Relaxed structures from a DFT study of these cases:
- a 2-atom Co cluster on bare α-MoO3(010)
- a single Co adatom on bare α-MoO3(010)
- a 3-atom Co cluster on bare α-MoO3(010)
- a 4-atom Co cluster on bare α-MoO3(010)
- a 5-atom Co cluster on bare α-MoO3(010)
- a 6-atom Co cluster on bare α-MoO3(010)

They can include metastable forms and reference structures, such as a clean host or a free molecule. Learned potentials proposed many of the starting structures, and made any amorphous part.

A slab (Co6Mo18O54, net moment 12 μB), relaxed in r2SCAN+rVV10 with the first 27 atoms held:
78
Lattice="11.0355 0 0 0 11.7096 0 0 0 24.7" pbc="T T F"
O 2.754 3.767 2
O 6.432 3.767 2
O 10.111 3.767 2
O 2.754 7.671 2
O 6.432 7.671 2
O 10.111 7.671 2
O 2.754 11.574 2
O 6.432 11.574 2
O 10.111 11.574 2
Mo 2.754 3.602 3.657
Mo 6.432 3.602 3.657
Mo 10.111 3.602 3.657
Mo 2.754 7.505 3.657
Mo 6.432 7.505 3.657
Mo 10.111 7.505 3.657
Mo 2.754 11.408 3.657
Mo 6.432 11.408 3.657
Mo 10.111 11.408 3.657
O 2.754 1.868 3.876
O 6.432 1.868 3.876
O 10.111 1.868 3.876
O 2.754 5.771 3.876
O 6.432 5.771 3.876
O 10.111 5.771 3.876
O 2.754 9.674 3.876
O 6.432 9.674 3.876
O 10.111 9.674 3.876
O 0.919 3.841 4.242
O 4.596 3.845 4.247
O 8.261 3.847 4.24
O 8.243 7.744 4.241
O 0.929 7.729 4.285
O 4.602 7.734 4.299
O 0.909 11.663 4.266
O 4.633 11.655 4.271
O 8.249 11.65 4.336
O 2.779 0.065 5.811
O 10.079 7.707 5.855
O 10.105 3.929 6.028
O 2.782 7.729 6.024
O 10.109 11.606 5.988
O 6.429 3.85 6.106
O 2.749 3.883 6.083
O 6.411 7.795 6.161
O 1.041 9.791 6.294
O 6.427 11.687 6.297
Mo 1.011 0.179 6.432
O 0.892 1.934 6.441
Co 10.142 9.623 6.414
O 8.211 9.694 6.392
O 4.531 9.782 6.393
O 4.567 1.874 6.505
O 8.297 1.928 6.465
O 0.892 5.895 6.52
O 8.22 5.898 6.478
Mo 0.914 7.733 6.518
Mo 8.227 0.173 6.572
Mo 0.908 3.983 6.616
Mo 8.27 4.029 6.613
O 4.614 5.837 6.559
Mo 4.569 7.61 6.583
Mo 8.248 7.799 6.642
Mo 4.501 11.688 6.622
Mo 4.583 3.76 6.659
O 4.533 3.846 8.322
O 0.915 3.854 8.281
O 8.346 3.907 8.275
O 4.405 7.959 8.306
Co 1.385 9.695 8.289
Co 4.023 9.839 8.25
O 8.608 11.617 8.274
Co 2.599 0.01 8.445
O 1.16 7.844 8.442
O 8.547 7.796 8.399
O 0.752 11.631 8.368
O 4.415 0.028 8.541
Co 10.369 8.132 8.464
Co 10.097 10.504 8.731

A slab (Co6Mo18O54, net moment 6.6 μB), relaxed in PBEsol with the first 27 atoms held:
78
Lattice="11.0355 0 0 0 11.7096 0 0 0 24.7" pbc="T T F"
O 2.754 3.767 2
O 6.432 3.767 2
O 10.111 3.767 2
O 2.754 7.671 2
O 6.432 7.671 2
O 10.111 7.671 2
O 2.754 11.574 2
O 6.432 11.574 2
O 10.111 11.574 2
Mo 2.754 3.602 3.657
Mo 6.432 3.602 3.657
Mo 10.111 3.602 3.657
Mo 2.754 7.505 3.657
Mo 6.432 7.505 3.657
Mo 10.111 7.505 3.657
Mo 2.754 11.408 3.657
Mo 6.432 11.408 3.657
Mo 10.111 11.408 3.657
O 2.754 1.868 3.876
O 6.432 1.868 3.876
O 10.111 1.868 3.876
O 2.754 5.771 3.876
O 6.432 5.771 3.876
O 10.111 5.771 3.876
O 2.754 9.674 3.876
O 6.432 9.674 3.876
O 10.111 9.674 3.876
O 0.921 3.847 4.221
O 0.923 7.762 4.221
O 4.566 7.78 4.246
O 8.287 7.767 4.237
O 0.917 11.66 4.23
O 4.576 3.806 4.29
O 8.289 3.821 4.275
O 4.582 11.67 4.271
O 8.281 11.665 4.26
O 6.449 3.837 5.833
O 6.432 7.827 5.798
O 6.436 0.037 5.924
O 2.771 0.024 6.137
O 10.095 0.007 6.132
O 10.104 7.756 6.122
O 2.777 3.914 6.194
O 10.091 3.896 6.164
O 4.622 5.845 6.222
O 2.733 7.642 6.204
O 8.21 5.853 6.344
O 4.556 9.719 6.325
O 0.958 5.843 6.445
Co 2.791 5.775 6.435
O 8.268 9.706 6.355
O 0.938 9.761 6.43
O 0.908 1.984 6.474
Mo 4.7 7.931 6.532
Mo 8.202 7.858 6.522
Mo 4.621 11.674 6.53
Mo 8.246 11.652 6.537
Mo 0.915 0.096 6.647
O 8.233 1.97 6.646
Mo 4.731 3.757 6.604
Mo 8.217 3.802 6.582
O 4.658 1.948 6.668
Mo 0.859 3.876 6.75
Mo 0.832 7.977 6.699
Co 4.793 6.024 8.155
Co 8.005 6.048 8.213
O 5.034 11.346 8.226
O 7.87 11.401 8.249
O 0.903 11.707 8.312
O 0.792 3.865 8.417
Co 6.445 4.213 8.401
O 0.757 7.895 8.369
Co 6.417 7.985 8.386
O 4.653 4.144 8.474
O 8.245 4.156 8.464
O 4.62 7.867 8.459
O 8.214 7.895 8.47
Co 6.458 10.313 8.717

A slab (Co6Mo18O54, net moment 6 μB), relaxed in rev-vdW-DF2 with the first 27 atoms held:
78
Lattice="11.0355 0 0 0 11.7096 0 0 0 24.7" pbc="T T F"
O 2.754 3.767 2
O 6.432 3.767 2
O 10.111 3.767 2
O 2.754 7.671 2
O 6.432 7.671 2
O 10.111 7.671 2
O 2.754 11.574 2
O 6.432 11.574 2
O 10.111 11.574 2
Mo 2.754 3.602 3.657
Mo 6.432 3.602 3.657
Mo 10.111 3.602 3.657
Mo 2.754 7.505 3.657
Mo 6.432 7.505 3.657
Mo 10.111 7.505 3.657
Mo 2.754 11.408 3.657
Mo 6.432 11.408 3.657
Mo 10.111 11.408 3.657
O 2.754 1.868 3.876
O 6.432 1.868 3.876
O 10.111 1.868 3.876
O 2.754 5.771 3.876
O 6.432 5.771 3.876
O 10.111 5.771 3.876
O 2.754 9.674 3.876
O 6.432 9.674 3.876
O 10.111 9.674 3.876
O 0.924 3.851 4.241
O 0.928 7.758 4.245
O 8.287 7.768 4.25
O 0.917 11.661 4.229
O 4.569 3.82 4.324
O 8.284 3.835 4.274
O 4.564 7.772 4.277
O 4.585 11.678 4.282
O 8.279 11.675 4.27
O 6.44 7.839 5.832
O 6.443 3.811 5.864
O 6.44 0.038 5.963
O 2.765 -0.001 6.142
O 10.099 11.706 6.131
O 10.085 3.907 6.164
O 10.102 7.707 6.155
O 2.75 3.913 6.279
O 2.741 7.68 6.281
Co 2.793 5.801 6.394
O 8.177 5.847 6.431
O 4.636 5.853 6.368
O 4.572 9.73 6.378
O 8.293 9.709 6.409
O 0.902 1.949 6.515
O 1.002 5.823 6.534
O 0.914 9.742 6.477
Mo 4.723 3.732 6.648
Mo 8.204 3.827 6.627
Mo 8.205 7.881 6.581
Mo 4.721 7.956 6.611
Mo 4.615 11.679 6.576
Mo 8.258 11.691 6.581
Mo 0.919 0.017 6.709
O 4.631 1.929 6.704
O 8.257 1.969 6.685
Mo 0.816 3.775 6.814
Mo 0.819 7.948 6.78
Co 4.991 6.035 8.322
Co 7.838 6.023 8.327
O 5 11.403 8.302
O 7.912 11.439 8.315
O 0.903 11.682 8.383
O 0.703 3.812 8.489
O 4.625 4.125 8.527
Co 6.432 4.075 8.502
O 8.245 4.106 8.53
O 0.714 7.892 8.457
O 4.645 7.913 8.543
O 8.251 7.896 8.522
Co 6.448 8.126 8.499
Co 6.46 10.43 8.862

A slab (Co6Mo18O54, net moment 9.9 μB), relaxed in PBEsol with the first 27 atoms held:
78
Lattice="11.0355 0 0 0 11.7096 0 0 0 24.7" pbc="T T F"
O 2.754 3.767 2
O 6.432 3.767 2
O 10.111 3.767 2
O 2.754 7.671 2
O 6.432 7.671 2
O 10.111 7.671 2
O 2.754 11.574 2
O 6.432 11.574 2
O 10.111 11.574 2
Mo 2.754 3.602 3.657
Mo 6.432 3.602 3.657
Mo 10.111 3.602 3.657
Mo 2.754 7.505 3.657
Mo 6.432 7.505 3.657
Mo 10.111 7.505 3.657
Mo 2.754 11.408 3.657
Mo 6.432 11.408 3.657
Mo 10.111 11.408 3.657
O 2.754 1.868 3.876
O 6.432 1.868 3.876
O 10.111 1.868 3.876
O 2.754 5.771 3.876
O 6.432 5.771 3.876
O 10.111 5.771 3.876
O 2.754 9.674 3.876
O 6.432 9.674 3.876
O 10.111 9.674 3.876
O 8.259 3.847 4.244
O 0.918 3.853 4.22
O 8.239 7.736 4.207
O 0.906 11.648 4.196
O 4.601 3.84 4.253
O 0.93 7.738 4.26
O 4.608 7.737 4.315
O 4.654 11.661 4.312
O 8.22 11.656 4.375
O 2.747 0.081 5.803
O 10.081 7.722 5.823
O 10.151 11.622 5.94
O 10.1 3.924 6.036
O 2.764 7.67 6.009
O 2.754 3.897 6.09
O 6.442 3.856 6.145
O 0.907 2.002 6.297
O 6.44 7.788 6.263
O 8.292 9.686 6.31
Co 10.207 9.677 6.323
O 1.089 9.796 6.264
O 4.491 9.76 6.359
Mo 1.002 0.259 6.458
O 8.292 1.921 6.48
O 4.632 5.821 6.537
O 0.874 5.882 6.48
Mo 0.916 7.771 6.495
Mo 8.228 0.158 6.563
O 4.556 1.862 6.562
Mo 0.915 4.028 6.582
Mo 8.278 4.032 6.629
O 8.272 5.91 6.562
Mo 4.578 7.599 6.562
Mo 4.59 3.752 6.664
Mo 8.298 7.833 6.696
Mo 4.474 11.66 6.671
O 6.393 11.658 6.671
Co 1.475 9.499 8.117
O 0.907 3.831 8.243
Co 3.977 9.807 8.178
O 8.816 11.496 8.198
O 0.652 0.285 8.347
O 4.54 3.888 8.326
O 8.34 3.872 8.29
O 4.337 7.964 8.281
O 1.06 7.728 8.437
Co 10.337 8.261 8.392
Co 2.415 11.646 8.414
O 8.534 7.954 8.464
Co 10.418 10.595 8.567
O 4.197 11.623 8.603

A slab (Co6Mo18O54, net moment 6 μB), relaxed in rev-vdW-DF2 with the first 27 atoms held:
78
Lattice="11.0355 0 0 0 11.7096 0 0 0 24.7" pbc="T T F"
O 2.754 3.767 2
O 6.432 3.767 2
O 10.111 3.767 2
O 2.754 7.671 2
O 6.432 7.671 2
O 10.111 7.671 2
O 2.754 11.574 2
O 6.432 11.574 2
O 10.111 11.574 2
Mo 2.754 3.602 3.657
Mo 6.432 3.602 3.657
Mo 10.111 3.602 3.657
Mo 2.754 7.505 3.657
Mo 6.432 7.505 3.657
Mo 10.111 7.505 3.657
Mo 2.754 11.408 3.657
Mo 6.432 11.408 3.657
Mo 10.111 11.408 3.657
O 2.754 1.868 3.876
O 6.432 1.868 3.876
O 10.111 1.868 3.876
O 2.754 5.771 3.876
O 6.432 5.771 3.876
O 10.111 5.771 3.876
O 2.754 9.674 3.876
O 6.432 9.674 3.876
O 10.111 9.674 3.876
O 0.917 3.854 4.237
O 8.247 7.732 4.224
O 0.9 11.657 4.242
O 4.6 3.842 4.263
O 8.261 3.851 4.259
O 0.927 7.737 4.282
O 4.608 7.738 4.325
O 4.647 11.657 4.308
O 8.231 11.662 4.378
O 2.755 0.044 5.83
O 10.088 7.836 5.893
O 10.134 11.573 6.034
O 2.76 3.896 6.125
O 10.101 3.893 6.072
O 2.769 7.671 6.055
O 6.435 3.833 6.18
Co 10.177 9.696 6.245
O 6.438 7.818 6.303
O 8.318 9.694 6.314
O 1.027 9.778 6.31
O 0.911 1.979 6.367
O 4.47 9.748 6.438
Mo 1.008 0.222 6.5
O 8.292 1.885 6.543
O 0.848 5.856 6.494
O 4.544 1.85 6.617
Mo 0.908 3.975 6.648
O 4.641 5.822 6.594
O 8.284 5.894 6.593
Mo 4.578 7.613 6.646
Mo 0.921 7.71 6.566
Mo 8.208 0.1 6.668
Mo 4.59 3.763 6.73
Mo 8.283 3.965 6.695
O 6.385 11.63 6.655
Mo 4.436 11.66 6.75
Mo 8.292 7.767 6.771
Co 1.433 9.456 8.206
O 0.902 3.838 8.324
Co 3.982 9.782 8.303
O 8.721 11.475 8.328
O 0.597 0.135 8.376
O 4.542 3.868 8.403
O 8.348 3.872 8.367
O 4.362 7.919 8.388
O 1.089 7.646 8.509
O 8.501 7.918 8.549
Co 10.336 8.092 8.522
Co 2.401 11.627 8.489
Co 10.313 10.421 8.662
O 4.202 11.638 8.678
